Task: estimate the LDA result for MoNiRu in P-6m2 (on the lattice of MoNiCu).
Answer: magnetic moment 0.00 Bohr magnetons per atom